Simulation summary

At the DFT-HSE06 level, TiAs (space group P6₃/mmc) shows a volume per atom of 16.9 Å^3/atom.
At the vdW-DF3-opt2 level, Ni₃SnN (space group Pm3̄m) (+3% biaxial strain in the (111) plane) shows a minimum optical phonon frequency ω_min at the Γ point (imaginary modes negative) of -75.06 cm^-1.
According to rVV10, SnWS₄ (space group P2/m) has a formation enthalpy of -0.53 eV/atom.
At the PET-OMAD-S (machine-learned potential) level, BaCu₄As₂ (space group Cmmm) (+2.4% biaxial strain in the (100) plane) shows an E_strain of 8.252 meV/atom and a mean in-plane normal stress in the tension-positive convention of 3.031 GPa.
At the PET-OMAD-S (machine-learned potential) level, MgPtCuIn (space group F-43m) (remark: without LO-TO splitting) shows a highest-frequency Γ mode without LO–TO splitting of 257 cm^-1.
According to DFT-r2SCAN, SrCaCd2Sn2 (space group P3m1) (on the lattice of SrCaZn2Sn2) (remark: doubtful: it relaxed to a cell whose proportions differ from the given one's by over 8%) has a minimum optical phonon frequency ω_min at the Γ point (imaginary modes negative) of 63.50 cm^-1.
At the SCAN level, LaCu₂AsP (space group I4mm) shows a formation enthalpy of -0.79 eV/atom.
According to LAK, YWO₄ (space group Cmmm) (-2% biaxial strain in the (001) plane) has a density of states N(E) averaged over approximately EF ± 0.2 eV of 0.405 states/eV per atom.